Within rev-vdW-DF2, the reaction acac* + H2O* → Hacac* + OH* on Mo(321) (Hacac: acetylacetone (enol), acac: acetylacetonate) is found to have a d(O–H) at the transition state for the bond being cleaved of 1.22 Å, a d(O–H) at the transition state for the incipient bond of 1.27 Å, a magnitude of the TS imaginary frequency with the slab atoms held fixed of 1041 cm-1, a net Bader charge of the adsorbate at the transition state of -1.79 e and a zero-point energy contribution to the forward activation barrier of -0.08 eV.

the elementary step hfac* + H2O2* → H(hfac)* + OOH* over Ir(111) (Hhfac: hexafluoroacetylacetone (enol), hfac: hexafluoroacetylacetonate) was studied in rev-vdW-DF2, where its d(O–H) at the transition state for the bond being cleaved equals 1.25 Å, its d(O–H) at the transition state for the incipient bond equals 1.22 Å, its magnitude of the TS imaginary frequency with the slab atoms held fixed equals 781 cm-1, its net Bader charge of the adsorbate at the transition state equals -0.92 e and its zero-point energy contribution to the forward activation barrier equals -0.07 eV.

CCHOH(ads) → CCHO(ads) + H(ads) on the Ru(0001) surface was studied in rev-vdW-DF2, where its d(O–H) at the transition state for the bond being cleaved equals 1.46 Å, its magnitude of the TS imaginary frequency with the slab atoms held fixed equals 1158 cm-1, its net Bader charge of the adsorbate at the transition state equals -0.55 e and its zero-point energy contribution to the forward activation barrier equals -0.21 eV.